First-principles data

La2YMgC (P4/mmm) / r²SCAN / elastic stiffness constant C<sub>11</sub>: 95.8 GPa / elastic stiffness constant C<sub>12</sub>: 21.5 GPa / elastic stiffness constant C<sub>13</sub>: 36.7 GPa / elastic stiffness constant C<sub>33</sub>: 113 GPa / elastic stiffness constant C<sub>44</sub>: 37.0 GPa / elastic stiffness constant C<sub>66</sub>: 30.2 GPa
MnO6Ti2Zn (R3, rhombohedral) / r2SCAN+U / elastic stiffness constant C<sub>15</sub>: -0.7 GPa
YAgZn (C2/m) / r²SCAN / elastic stiffness constant C<sub>46</sub>: 6.9 GPa
ordered TaGa<sub>1.5</sub>Al<sub>0.5</sub> (C2/m) / r²SCAN / elastic stiffness constant C<sub>46</sub>: 5.0 GPa
ScInS3 (P21/m) / r2SCAN+rVV10 / elastic stiffness constant C<sub>44</sub>: 16.8 GPa / elastic stiffness constant C<sub>55</sub>: 5.9 GPa / elastic stiffness constant C<sub>66</sub>: 17.9 GPa / elastic stiffness constant C<sub>15</sub>: 8.7 GPa / elastic stiffness constant C<sub>25</sub>: 7.1 GPa / elastic stiffness constant C<sub>35</sub>: 2.5 GPa
CaYCo<sub>4</sub>P<sub>4</sub> (P4/mmm) / r²SCAN / elastic stiffness constant C<sub>11</sub>: 294 GPa / elastic stiffness constant C<sub>12</sub>: 56.2 GPa / elastic stiffness constant C<sub>13</sub>: 75.3 GPa / elastic stiffness constant C<sub>33</sub>: 188 GPa / elastic stiffness constant C<sub>44</sub>: 115 GPa / elastic stiffness constant C<sub>66</sub>: 101 GPa
C<sub>6</sub>H<sub>6</sub>N<sub>2</sub>O<sub>2</sub> (P2<sub>1</sub>/c) / r2SCAN+rVV10 / elastic stiffness constant C<sub>46</sub>: -0.8 GPa
NiSn(PO4)2 (P21/m) / r2SCAN+U / elastic stiffness constant C<sub>11</sub>: 131 GPa / elastic stiffness constant C<sub>12</sub>: 17.3 GPa / elastic stiffness constant C<sub>13</sub>: 38.6 GPa / elastic stiffness constant C<sub>22</sub>: 145 GPa / elastic stiffness constant C<sub>23</sub>: 6.7 GPa / elastic stiffness constant C<sub>33</sub>: 137 GPa
ScNiIrSi3 (I4/mmm) / r²SCAN / elastic stiffness constant C<sub>11</sub>: 297 GPa / elastic stiffness constant C<sub>12</sub>: 82.6 GPa / elastic stiffness constant C<sub>13</sub>: 109 GPa / elastic stiffness constant C<sub>33</sub>: 329 GPa / elastic stiffness constant C<sub>44</sub>: 85.1 GPa / elastic stiffness constant C<sub>66</sub>: 103 GPa
RuSi (P2<sub>1</sub>/c) / r²SCAN / elastic stiffness constant C<sub>44</sub>: 129 GPa / elastic stiffness constant C<sub>55</sub>: 90.6 GPa / elastic stiffness constant C<sub>66</sub>: 132 GPa / elastic stiffness constant C<sub>15</sub>: 5.6 GPa / elastic stiffness constant C<sub>25</sub>: 15.2 GPa / elastic stiffness constant C<sub>35</sub>: -79.5 GPa
CrFe (Cmme) / r²SCAN / elastic stiffness constant C<sub>11</sub>: 373 GPa / elastic stiffness constant C<sub>12</sub>: 150 GPa / elastic stiffness constant C<sub>13</sub>: 138 GPa / elastic stiffness constant C<sub>22</sub>: 364 GPa / elastic stiffness constant C<sub>23</sub>: 128 GPa / elastic stiffness constant C<sub>33</sub>: 371 GPa
PdInGa (Pnma) / r²SCAN / elastic stiffness constant C<sub>11</sub>: 128 GPa / elastic stiffness constant C<sub>12</sub>: 108 GPa / elastic stiffness constant C<sub>13</sub>: 68.0 GPa / elastic stiffness constant C<sub>22</sub>: 134 GPa / elastic stiffness constant C<sub>23</sub>: 82.0 GPa / elastic stiffness constant C<sub>33</sub>: 161 GPa